Simulation summary

Cd4Al6O12S (space group I-43m), neutral O vacancy, 46-atom cell / MS1 / calculated widest gap near the Fermi level: 2.566 eV / calculated gap between filled and empty levels: 2.566 eV
KYRuH$_6$ (space group F-43m, no. 216) / DD-RSH-CAM / calculated widest gap near the Fermi level: 4.757 eV / calculated gap between filled and empty levels: 4.757 eV
SrAg2Te2 (space group P-3m1) / HISS / calculated widest gap near the Fermi level: 2.242 eV / calculated gap between filled and empty levels: 2.242 eV
HgZnC$_4$N$_4$S$_4$ (space group P1, no. 1), arsenic atom occupying a sulfur lattice site (As$_\text{S}$), 1 in 8 / hybrid DFT (HSE06) / calculated widest gap near the Fermi level: 1.970 eV / calculated gap between filled and empty levels: 1.970 eV / net spin moment of the cell: 1 μB / largest spin moment on one atom: 0.409 μB
Cd$_4$ZnSSe$_4$ (space group R3m, no. 160) / hybrid DFT (HSE06) / calculated widest gap near the Fermi level: 1.601 eV / calculated gap between filled and empty levels: 1.601 eV
AgAlSnSe$_4$ (space group I-4, no. 82) / DD-RSH-CAM / calculated widest gap near the Fermi level: 2.517 eV / calculated gap between filled and empty levels: 2.517 eV [experiment: AgAlSnSe4 (tetragonal): band gap = 1.85 eV]
SrB$_2$PbO$_6$ (space group R-3, no. 148), neutral oxygen monovacancy (V$_\text{O}$), 40-atom cell / DD-RSH-CAM (remark: doubtful) / calculated widest gap near the Fermi level: 3.823 eV
alpha-Li$_3$Sb, mercury atom occupying a lithium lattice site (Hg$_\text{Li}$) (9-fold site), 4.17% Hg / DFT (LDA) / calculated widest gap near the Fermi level: 0.200 eV / calculated gap between filled and empty levels: 0.000 eV [experiment: Li3Sb (hexagonal, P63/mmc): band gap = 1.0 eV (n-type)]